6R-TaSe2 [R3m], Sn substituting for Ta (site 2 of 2), 1 in 8 by r2SCAN+rVV10 → substitution energy 3.3 eV
orthorhombic AgLaBaS3 [Cmcm], selenium replacing sulfur (Se_S) (5-fold site), on 1 of 18 sublattice sites by PET-OMAD-S (machine-learned potential) → substitution energy 0.2 eV
trigonal Al3Pt2 [P-3m1], zirconium replacing aluminum (Zr_Al) (6-fold site), on 1 of 18 sublattice sites by PET-OMAD-S (machine-learned potential) → substitution energy 0.9 eV
Sr3Ag2Zn2P4 [P-3m1], As substituting for P (3-fold site), 1 in 12 by hybrid DFT (HSE06) → substitution energy 0.0 eV
rhombohedral ordered Cs2K0.5Li0.5FeF6 [R-3m], titanium replacing iron (Ti_Fe), on 1 of 4 sublattice sites by r2SCAN+rVV10 (remark: doubtful: it includes the strain energy of another functional's geometry) → substitution energy -4.2 eV
monoclinic Ag3ScAs2O8 [C2/m], nitrogen replacing oxygen (N_O) (site 1 of 3), on 1 of 16 sublattice sites by MACE-MPA-0 (machine-learned potential) → substitution energy 4.1 eV
hexagonal Mo2TaZrS8 [P-6m2], selenium replacing sulfur (Se_S) (site 1 of 4), on 1 of 32 sublattice sites by vdW-DF-C09 (remark: doubtful: it includes the strain energy of another functional's geometry) → substitution energy 0.9 eV
tetradymite-type Sb2SeTe2 [R-3m], Be substituting for Sb, 1 in 14 by r2SCAN+D4 (remark: doubtful) → substitution energy 0.4 eV
hexagonal gallium selenide (GaSe) [P-6m2], carbon replacing selenium (C_Se) (site 1 of 2), on 1 of 16 sublattice sites by r2SCAN+D3(BJ) (remark: doubtful) → substitution energy 4.2 eV
La3Pd2NiSn3 [P31m], Al substituting for Sn, 1 in 9 by DFT (r2SCAN) → substitution energy 0.4 eV
tetragonal InCs2F5 [P4/mmm], strontium replacing cesium (Sr_Cs), on 1 of 8 sublattice sites by r2SCAN+D4 → substitution energy 0.1 eV
trigonal In2Pd4Mg3 [P-3m1], tin replacing indium (Sn_In), on 1 of 8 sublattice sites by DFT-PBEsol → substitution energy -0.2 eV
tetragonal NiSc2Mg [P4/mmm], lead replacing magnesium (Pb_Mg), on 1 of 8 sublattice sites by GAM (remark: doubtful: it includes the strain energy of another functional's geometry) → substitution energy -0.7 eV
monoclinic PdTe2O5 [C2/c], niobium replacing tellurium (Nb_Te), on 1 of 8 sublattice sites by MS2 (remark: doubtful: it includes the strain energy of another functional's geometry) → substitution energy -3.2 eV
Hf2Si [I4/mcm], Na substituting for Si, 1 in 8 by DFT-PBEsol → substitution energy 5.6 eV
MgLa2Ir3Ge4 [C222], Pb substituting for Ge (site 1 of 3), 1 in 12 by hybrid DFT (HSE06) → substitution energy 1.8 eV